Simulation summary

Task: estimate the DFT (r2SCAN) result for NaBaB<sub>12</sub> (Fm-3m).
Answer: energy of formation -0.29 eV per atom

Q: What does DFT (r2SCAN) give for Sc<sub>5</sub>HfN<sub>4</sub> (C2/m)?
A: The energy of formation is -1.72 eV per atom.

Q: What does r²SCAN+rVV10 give for the (112) surface of Ga4GeSb2Se (I-42m) (remark: may be polar)?
A: The surface energy is 0.75 J/m².

Task: estimate the rev-vdW-DF2 result for HgTeSe2 (P42/mmc).
Answer: net moment 0.00 μB per atom

Task: estimate the DFT (r2SCAN) result for the (100) facet of Ti<sub>3</sub>ON<sub>3</sub> (I-43m).
Answer: work function 3.91 eV

Task: estimate the r²SCAN+U result for CaMnB<sub>2</sub>O<sub>5</sub> (P2<sub>1</sub>/c).
Answer: energy of formation -2.79 eV per atom

Q: What does isotropic Eliashberg theory in r²SCAN give for LaZn<sub>5</sub> (P6/mmm)?
A: The superconducting temperature by isotropic Eliashberg theory in r2SCAN, with any correction for spin-orbit coupling is 1.3 K.

Q: What does DFT (r2SCAN) give for Y4Bi3Te (I4/mmm)?
A: The shear modulus is 37 GPa and the Young's modulus is 93 GPa.